{"formula": "the gas-phase ligand exchange RuH(O)F3 + AlH3 → RuH2(O)F2 + AlH2F", "xc": "ωB97X-D3(BJ)", "remark": "a species has a lower, rearranged form", "r_Ru–H (new bond in product 1) [angstrom]": 1.57, "Mayer bond order of the new Ru-H bond in the first product": 0.88, "Hirshfeld charge of Ru in the first product [e]": 0.75}
{"formula": "gas-phase ligand exchange Ru(acac)2(CO)2 + SiH(CH3)3 → RuH(acac)(CO)2 + Si(CH3)3(OC(CH3)(CHC(CH3)(O)))", "case": "acac: acetylacetonate", "xc": "ωB97X-D3(BJ)", "r_Ru–H (new bond in product 1) [angstrom]": 1.54, "Mayer bond order of the new Ru-H bond in the first product": 0.95, "Hirshfeld charge of Ru in the first product [e]": 0.36, "length of the newly formed Si–O bond in the second product [angstrom]": 1.68, "Si–O Mayer bond order in the second product (new bond)": 1.01, "Hirshfeld charge of the silicon atom in the second product [e]": 0.45}